Calculated properties

MgIn2Sc3Cu6 (space group Immm) | r2SCAN | average distance from In to its 8 nearest neighbors 2.784 Å
monoclinic TlInPbBr2I2 (space group #8) | HSE06 | average distance from In to its 8 nearest neighbors 3.651 Å | average distance from Tl to its 8 nearest neighbors 3.633 Å